Relaxed structures from a DFT study of Ti on Si's site next to interstitial O in SiC (P63mc); 4H polytype, on the quasi-cubic site of Si

They can include metastable forms, forms that only their symmetry keeps from distorting, and reference structures, such as a clean host or a free molecule. Many lattices were held, and may come from another functional. Learned potentials proposed many of the starting structures, and made any amorphous part.

A supercell with the defect (80 C, 1 O, 79 Si and 1 Ti atoms, charge +1, net moment 1 μB), relaxed in HSE06:
161
Lattice="-6.1558 10.6622 0 7.6948 -2.6655 -10.0772 -12.3116 -5.3311 0" pbc="T T T"
Si -6.158 -5.328 -10.074
Si -0.026 -5.341 -10.06
Si -4.618 -2.665 -10.052
Si 1.535 -2.655 -10.068
Si -9.227 -0.003 -10.074
Si -4.637 2.645 -10.06
Si -10.764 2.669 -10.074
Si -7.7 2.66 -10.075
Si -1.53 2.656 -10.068
C -6.16 -5.34 -8.188
C -3.079 -5.345 -8.198
C -7.707 -2.665 -8.19
C -1.519 -2.658 -8.203
C 1.547 -2.662 -8.188
C 4.621 -2.671 -8.198
C -9.233 -0.001 -8.185
C -6.17 0.006 -8.198
C -3.062 0.015 -8.202
C 0.004 0.004 -8.191
C 3.077 -0.001 -8.188
C -10.77 2.667 -8.186
C -7.698 2.663 -8.186
C -4.623 2.661 -8.179
C -1.533 2.672 -8.188
C 1.535 2.668 -8.191
C -6.161 5.328 -8.179
C -3.074 5.332 -8.216
C 0.002 5.337 -8.196
C -4.614 -2.662 -8.113
Si -4.619 -6.222 -7.557
Si -6.199 -3.577 -7.558
Si -3.026 -3.58 -7.588
Si 0.014 -3.555 -7.561
Si -7.7 -0.891 -7.556
Si -1.532 -0.884 -7.566
Si 1.54 -0.887 -7.557
Si 4.609 -0.898 -7.558
Si -4.614 -0.829 -7.587
Si -9.235 1.775 -7.554
Si -6.165 1.778 -7.552
Si -3.071 1.79 -7.56
Si 0 1.78 -7.557
Si 3.065 1.775 -7.557
Si -7.697 4.434 -7.552
Si -4.615 4.442 -7.564
Si -1.536 4.449 -7.566
Si 1.538 4.443 -7.559
Si -3.073 7.103 -7.568
Si 0.004 7.11 -7.56
C -7.715 -6.251 -5.666
C -9.272 -3.558 -5.663
C -6.279 -3.624 -5.675
C -2.925 -3.628 -5.727
C -10.778 -0.887 -5.663
C -7.701 -0.893 -5.658
C -1.531 -0.882 -5.667
C 1.538 -0.892 -5.664
C -4.606 -0.718 -5.726
C -12.307 1.778 -5.665
C -9.236 1.776 -5.659
C -6.167 1.791 -5.658
C -3.06 1.816 -5.668
C -0.01 1.782 -5.664
C -10.778 4.442 -5.659
C -7.687 4.427 -5.659
C -4.613 4.442 -5.668
C -1.533 4.459 -5.671
C -6.114 7.106 -5.669
C -3.069 7.095 -5.674
Ti -4.571 -2.637 -5.288
Si -1.47 -2.661 -5.052
Si -3.041 0.059 -5.051
Si -6.188 -5.37 -5.037
Si -7.745 -2.674 -5.036
Si -12.309 0.008 -5.04
Si -9.241 0.001 -5.037
Si -6.173 0.02 -5.045
Si 0.011 0.009 -5.041
Si 3.07 -0.005 -5.042
Si -10.772 2.662 -5.038
Si -7.698 2.664 -5.037
Si -4.617 2.671 -5.043
Si -1.529 2.693 -5.043
Si 1.518 2.67 -5.038
Si -9.223 5.308 -5.045
Si -6.149 5.33 -5.044
Si -3.076 5.328 -5.042
Si -4.588 7.994 -5.046
Si -1.541 7.976 -5.041
O -3.935 -2.272 -3.506
C -9.246 -5.344 -3.152
C -6.147 -0.018 -3.15
C -3.004 0.099 -3.152
C -7.694 2.666 -3.151
C -4.621 2.659 -3.152
C -1.527 2.709 -3.15
C -9.242 5.348 -3.151
C -6.159 5.331 -3.153
C -7.571 8.011 -3.153
C -4.573 7.988 -3.157
C -10.808 -2.661 -3.146
C -7.802 -2.687 -3.144
C -12.308 0.011 -3.147
C -9.238 0 -3.144
C 0.018 0.012 -3.15
C -13.858 2.63 -3.149
C -10.771 2.665 -3.144
C -12.381 5.247 -3.145
C -3.083 5.321 -3.15
C -5.033 -2.908 -3.002
Si -7.73 -4.466 -2.509
Si -10.768 -4.435 -2.52
Si -12.316 -1.751 -2.511
Si -9.294 -1.776 -2.513
Si -6.358 -1.752 -2.467
Si -2.762 -1.595 -2.494
Si -13.856 0.87 -2.513
Si -10.773 0.892 -2.513
Si -7.697 0.896 -2.52
Si -4.603 0.889 -2.512
Si -1.484 0.961 -2.517
Si -15.372 3.543 -2.52
Si -12.338 3.498 -2.513
Si -9.227 3.549 -2.519
Si -6.154 3.555 -2.521
Si -3.083 3.554 -2.519
Si -10.849 6.03 -2.467
Si -7.684 6.232 -2.513
Si -4.612 6.216 -2.522
Si -6.064 8.897 -2.517
C -9.225 8.889 -0.669
C -10.769 -4.442 -0.626
C -12.313 -1.768 -0.607
C -9.246 -1.776 -0.619
C -6.189 -1.771 -0.596
C -13.851 0.88 -0.609
C -10.774 0.888 -0.61
C -7.691 0.892 -0.629
C -4.615 0.886 -0.622
C -1.526 0.897 -0.623
C -12.317 3.54 -0.619
C -15.388 3.553 -0.626
C -9.228 3.555 -0.628
C -6.154 3.555 -0.626
C -3.08 3.551 -0.623
C -13.855 6.215 -0.615
C -10.783 6.185 -0.596
C -7.695 6.222 -0.624
C -4.617 6.22 -0.626
C -6.141 8.89 -0.623
Si -10.779 -2.671 -0.002
Si -9.229 0.002 -0.007
Si -3.074 0.013 -0.003
Si -13.86 2.66 -0.002
Si -10.767 2.668 -0.007
Si -7.691 2.667 -0.003
Si -4.618 2.666 -0.001
Si -6.154 5.33 -0.003
Si -3.085 5.327 -0.002
Si -10.784 7.988 -0.035
Si -7.679 7.992 -0.002
